We ran r2SCAN+rVV10 on CsYSnI<sub>6</sub> [P312] and found that its hole effective mass in the ab plane is 3.3 m₀ and its m<sub>h</sub>* along c is 5.2 m₀.

We ran r2SCAN+U on Co<sub>10</sub>Ge<sub>3</sub>O<sub>16</sub> [R-3m] and found that its hole effective mass in the ab plane is 6.2 m₀ and its m<sub>h</sub>* along c is 18 m₀.

When Cr4O2SeS [Pm] is calculated with r²SCAN, the hole effective mass m<sub>h</sub>* at 24° from the (100) normal is 1.6 m₀, the hole effective mass along a direction 2° from [10−1] is 2.4 m₀ and the m<sub>h</sub>* along b is 3.8 m₀.

When Er<sub>2</sub>UO<sub>6</sub> [Immm] is calculated with r²SCAN, the a-axis hole effective mass is 0.99 m₀, the m<sub>h</sub>* along b is 1.7 m₀ and the m<sub>h</sub>* along c is 2.0 m₀.

When BaCu2F8 [I-4] is calculated with r²SCAN, the m<sub>h</sub>* along c is 29 m₀.

When C16H11Cl2NOS [P-1] is calculated with r2SCAN+rVV10, the hole mass 3° off the (010) normal is 22 m₀.

When Sr<sub>2</sub>Ag(AsO<sub>4</sub>)<sub>2</sub> [C2/m] is calculated with r²SCAN, the m<sub>h</sub>* along b is 2.3 m₀, the hole mass 2° off the a-axis is 3.4 m₀ and the m* of holes at 2° from the normal to (001) is 41 m₀.

We ran r2SCAN+rVV10 on Cs3Ce2ScS6 [C2/m] and found that its m<sub>h</sub>* along b is 36 m₀ and its a-axis hole effective mass is 36 m₀.

We ran r2SCAN+rVV10 on monoclinic UCu2Tl2Se4 [C2/m, no. 12] and found that its m<sub>h</sub>* along b is 0.45 m₀ and its m<sub>h</sub>* along c is 5.6 m₀.

We ran r²SCAN on Li<sub>2</sub>Ga<sub>7</sub> [Cm] and found that its m<sub>h</sub>* along b is 0.10 m₀, its m* of holes at 6° from the normal to (001) is 0.26 m₀ and its hole mass 6° off the a-axis is 0.72 m₀.

We ran r2SCAN+U on Na2MnGeCl6 [R3] and found that its hole effective mass in the ab plane is 2.9 m₀ and its m<sub>h</sub>* along c is 1.9 m₀.

We ran r2SCAN+rVV10 on Rb2In2Sb2O [C2/m] and found that its m<sub>h</sub>* along b is 0.21 m₀, its hole effective mass at 7° from the c axis is 3.2 m₀ and its hole effective mass m<sub>h</sub>* at 7° from the (100) normal is 8.5 m₀.

When Rb<sub>2</sub>GeOSeS [C2/m] is calculated with r2SCAN+rVV10, the m<sub>h</sub>* along b is 0.89 m₀, the m* of holes at 12° from the normal to (001) is 2.3 m₀ and the hole mass 12° off the a-axis is 4.8 m₀.

When LiTbO2 [Pnma] is calculated with r²SCAN, the m<sub>h</sub>* along b is 3.0 m₀, the a-axis hole effective mass is 4.0 m₀ and the m<sub>h</sub>* along c is 5.8 m₀.

When Cd3PI2Cl [Pm] is calculated with r2SCAN+rVV10, the m<sub>h</sub>* along b is 0.20 m₀, the m<sub>h</sub>* along c is 2.1 m₀ and the m<sub>h</sub>* (⊥ bc plane) is 5.4 m₀.

When Cs<sub>2</sub>Ga<sub>3</sub>(As<sub>3</sub>O<sub>10</sub>)(AsO<sub>4</sub>)<sub>2</sub> [C2/c] is calculated with r²SCAN, the m<sub>h</sub>* along c is 7.5 m₀ and the m<sub>h</sub>* along b is 19 m₀.

When Na<sub>2</sub>V(CO<sub>3</sub>)(PO<sub>4</sub>) [P2<sub>1</sub>] is calculated with r2SCAN+U, the m<sub>h</sub>* along b is 3.2 m₀, the hole mass 10° off the a-axis is 22 m₀ and the m* of holes at 10° from the normal to (001) is 35 m₀.

When Cr<sub>3</sub>V(PO<sub>4</sub>)<sub>6</sub> [P1] is calculated with r2SCAN+U, the hole mass 7° off the (010) normal is 3.7 m₀, the hole effective mass along a direction 13° from [10−1] is 6.6 m₀ and the hole effective mass along a direction 15° from [101] is 10 m₀.

When K<sub>2</sub>RuO<sub>3</sub>(OH)<sub>2</sub> [P2<sub>1</sub>2<sub>1</sub>2<sub>1</sub>] is calculated with r²SCAN, the m<sub>h</sub>* along b is 20 m₀.

We ran r2SCAN+U on Fe2SnCl6 [C2/m] and found that its hole effective mass along a direction 16° from [10−1] is 1.1 m₀, its hole effective mass along a direction 13° from [101] is 1.8 m₀ and its m<sub>h</sub>* along b is 4.6 m₀.

We ran r2SCAN+rVV10 on GaSb<sub>3</sub>Se<sub>6</sub> [Cmc2<sub>1</sub>] and found that its m<sub>h</sub>* along c is 0.53 m₀, its a-axis hole effective mass is 2.2 m₀ and its m<sub>h</sub>* along b is 3.6 m₀.

We ran r2SCAN+U on GaCr(BO<sub>3</sub>)<sub>2</sub> [R-3] and found that its hole effective mass in the ab plane is 4.4 m₀ and its m<sub>h</sub>* along c is 2.2 m₀.

When Re<sub>4</sub>Ge<sub>7</sub> [P-4c2] is calculated with r²SCAN, the hole effective mass in the ab plane is 0.78 m₀ and the m<sub>h</sub>* along c is 4.9 m₀.

When C15H19NO3S [P-1] is calculated with r2SCAN+rVV10, the a-axis hole effective mass is 3.4 m₀ and the hole effective mass at 21° from the c axis is 43 m₀.